Simulation summary

SCAN predicts that HfTiSi2 (P21/m) (under -0.8% of biaxial strain in the (001) plane (on the ordered crystal's own axes)) (remark: doubtful: the average over energy may be far from the value at the Fermi level itself, and can even change the other way) has a density of states within about 0.4 eV of the Fermi level of 0.318 states/eV per atom.
PBE predicts that a substitutional As impurity at the Se site in PbCdSeTe (R3m, rhombohedral) (substituted fraction x = 1/7) (remark: doubtful: it includes the strain energy of another functional's geometry) has a substitution energy of 1.42 eV.
PBE gives the (11-20) surface plane of CdZnSeTe (R3m, rhombohedral) (12.7 Å thin film) an electron affinity of 3.94 eV.
r2SCAN predicts that Sc6Ga2CN7 (Cm, monoclinic) (pair in the close arrangement) (remark: doubtful: the cells may differ in a second way, such as a distortion that only some of them made, so their differences needn't come from the stated change) has a calculated widest gap near the Fermi level of 0.474 eV and a calculated gap between filled and empty levels of 0.474 eV.
PBE gives the (11-20) surface plane of WC-type niobium nitride (8.8 Å thin film) (remark: doubtful: it includes the strain energy of another functional's geometry) a surface energy of 2.97 J/m2.
PBEsol gives ordered GaSe0.5S0.5 (Pmn21, orthorhombic) an energy of formation of -0.54 eV/atom.
PBE predicts that the (110) surface plane of TiSnSe4 (Imma, orthorhombic) (10.4 Å thin film) (remark: doubtful: it includes the strain energy of another functional's geometry) has a surface energy of 0.17 J/m2.
HSE06@PBE predicts that a 2D sheet of beta-lead(II) oxide (number of layers: 1) has an ionization energy of 5.69 eV.